Task: estimate the r2SCAN result for BaMn$_{2}$Ga$_{9}$ (P6/mmm).
Answer: mean Bader effective charge Q$_{B}$ of Ba 1.25 e, mean Bader effective charge Q$_{B}$ of Mn 0.00 e and mean Bader effective charge Q$_{B}$ of Ga -0.14 e

Task: estimate the r²SCAN+rVV10 result for Cs$_{3}$PuS$_{3}$ (P-1).
Answer: Cs 5p PDOS per atom integrated over occupied states 5.9, band center ε_5p − E$_{VBM}$ of occupied Cs states -9.30 eV, Pu 6d PDOS per atom integrated over occupied states 2.2, Pu 5f PDOS per atom integrated over occupied states 5.3, band center ε_5f − E$_{VBM}$ of occupied Pu states -0.86 eV and S 3p PDOS per atom integrated over occupied states 4.9